Computed values

We ran DFT (r2SCAN) on the Σ3 (110) twist grain boundary in diamond-cubic C and found that its shortest C-C distance is 1.44 Å.
We ran DFT (r2SCAN) on the (50-52) twin boundary in WC-type WC and found that its shortest C-C distance is 1.45 Å, its shortest C-W distance is 2.10 Å and its shortest W-W distance is 2.64 Å.
When the Σ5 (310)[001] symmetric tilt grain boundary in rock-salt TiC is calculated with DFT (r2SCAN), the shortest C-C distance is 1.43 Å, the shortest C-Ti distance is 2.00 Å and the shortest Ti-Ti distance is 2.79 Å.